First-principles data

compound	symmetry	theory	remark	formation energy from the elements [eV/atom]
Ag1 Bi1 Ca1 Sr1	#216	r2SCAN	-	-0.69
Br1 H1 I1 Y1	#186	r2SCAN+D3(BJ)	-	-1.75
Ti2NbWAl2	I4mm	PBEsol	-	-0.25
Zn2OCl2	P-3m1	r2SCAN+D3(BJ)	-	-1.33
Hg1 Sn1 Te4 Zn2	#12	PBEsol	-	-0.19
Hg2 Mg2 Sr1	#139	r2SCAN	-	-0.40
pyrochlore In2Ge2O7	-	LAK	doubtful: it includes the strain energy of another functional's geometry	-1.95
Ge1 S2 Se2 Si1	#4	PET-OMAD-S+D3(BJ) (machine-learned potential)	-	-0.43
Al2 As1 Bi1 Te4	#10	AM05	-	-0.04
Nb1 Ni1 Pt1	#15	HSE06	-	-0.53
Pt1 Sc1 Zn1	#63	HSE06	-	-1.07
Nb1 Si6 W2	#21	LDA	-	-0.47
La1 Mg4 Y1	#216	r2SCAN	-	-0.13
Ti4ZrMo3C4	R3m	r2SCAN+SOC	-	-0.50
Hf1 N4 Ti2 V1	#139	N12	not the ground state; doubtful	-1.45
Ca1 Pd2 Sn1	#123	PBEsol	-	-0.66
Ag3 Al2 La1	#65	AM05	-	-0.36
Cu2Ga2S3Se	R3m	rVV10	-	-0.35
Cd1 F2 H2 O2 Zn1	#6	r2SCAN+D3(BJ)-ATM	-	-1.75
ilmenite-type ZnGeO3	R-3	WC	doubtful: it includes the strain energy of another functional's geometry	-1.62
Ga2 Ge1 Se1	#122	BEEF-vdW	-	-0.31
Ag1 Cl4 Cu3	#121	SCAN	doubtful: it includes the strain energy of another functional's geometry	-0.52
Au3 Cu1 Mg2 Y2	#107	r2SCAN+SOC	-	-0.62
Al2 Nb1 Ti1	#31	r2SCAN	-	-0.38
C3 F3 La2 O9 Y1	#38	r2SCAN	-	-2.93
As4 Ba1 Mg2 Sr2	#12	r2SCAN	-	-1.17
Al2 As1 In2 N1 P2	#6	LDA	-	-0.45
Co1 Cu1 Ru1 Ti1	#216	PBEsol	-	-0.10
Cs1 Li1 Te1	#129	TPSS	-	-1.14
La4 S3 Sb2	#164	PET-OMAD-S+D3(BJ) (machine-learned potential)	-	-1.61
NbTa2Mo6	P-31m	PBEsol	-	-0.11
As2 Ba1 La1 Ni2	#164	AM05	-	-0.88